DFT results

HfTi2MoN2 [C2, no. 5] by PET-OMAD-S (machine-learned potential) (remark: doubtful: the cell and its end members may not have kept one structure) => enthalpy of mixing ΔH_mix from the Imm2 end members Ti3MoN2 and Hf3MoN2 8.236 meV per atom
ordered Hf1.5Ti1.5MoN2 [C2, no. 5] by rev-vdW-DF2 (remark: doubtful: it includes the strain energy of another functional's geometry) => enthalpy of mixing ΔH_mix from the Imm2 end members Ti3MoN2 and Hf3MoN2 10.24 meV per atom